Calculated properties

At the OFR2 level, Sc$_2$VPO$_8$ (P2/c) ((2+2) SL) shows a reciprocal of the direction-averaged inverse hole effective mass of 3.249 mₑ.
According to PBEsol, ordered Zr$_{0.5}$Ti$_{0.5}$SiO$_4$ (Pmma) ((2+2) SL) has a reciprocal of the direction-averaged inverse hole effective mass of 2.169 mₑ.
According to PBEsol, Rb4CuAgP2 (C2/m) (1 + 1 superlattice) has a reciprocal of the direction-averaged inverse hole effective mass of 1.552 mₑ.
At the HSE06 level, BeCd$_2$SSe$_2$ (Imm2) shows a reciprocal of the direction-averaged inverse hole effective mass of 0.354 mₑ.
At the PBEsol level, BaSrCaMgCd2Sb2As2 (Cm) (1 + 1 superlattice) (remark: doubtful: the gap is so narrow that the bands may be inverted) shows a reciprocal of the direction-averaged inverse hole effective mass of 0.158 mₑ.
At the r²SCAN level, Cd$_4$MgHgSe$_4$Te$_2$ (Pmn2$_1$) ((2+2) SL) shows a reciprocal of the direction-averaged inverse hole effective mass of 0.227 mₑ.
At the PBEsol level, ordered KZr$_{0.5}$Ti$_{0.5}$O$_3$ (P2/m) ((2+2) SL) (remark: doubtful) shows a reciprocal of the direction-averaged inverse hole effective mass of 3.822 mₑ.
At the vdW-DF2 level, Rh$_2$BiSbS$_2$ (P2$_1$) ((4+4) SL) (remark: doubtful) shows a reciprocal of the direction-averaged inverse hole effective mass of 0.424 mₑ.
According to PBEsol, AgAuSnO$_2$ (C2/c) has a reciprocal of the direction-averaged inverse hole effective mass of 0.401 mₑ.
According to HSE06, CsSbS$_2$ (R3m) has a reciprocal of the direction-averaged inverse hole effective mass of 1.429 mₑ.
According to r²SCAN+rVV10, YLuH$_2$ClI$_3$ (P3m1) ((2+2) SL) has a reciprocal of the direction-averaged inverse hole effective mass of 1.408 mₑ.
According to r²SCAN, ordered KAl$_{0.5}$In$_{0.5}$Sb (Cm) ((1+1) SL) has a reciprocal of the direction-averaged inverse hole effective mass of 0.479 mₑ.
At the LDA level, zinc-blende ZnS (F-43m) shows a reciprocal of the direction-averaged inverse hole effective mass of 0.326 mₑ. As measured, it has a hole mass of 0.59 m_e (zincblende, 300 K).
At the rVV10 level, USbAsO6 (Cm) (1 + 1 superlattice) shows a reciprocal of the direction-averaged inverse hole effective mass of 1.239 mₑ and a highest Gamma-point phonon wavenumber of the calculated cell of 773.4 cm-1.
At the LDA level, monoclinic Cu$_2$SiS$_3$ (Cc) shows a reciprocal of the direction-averaged inverse hole effective mass of 0.549 mₑ.
According to r²SCAN, Rb2KCu3AsP (R3m) has a reciprocal of the direction-averaged inverse hole effective mass of 1.155 mₑ.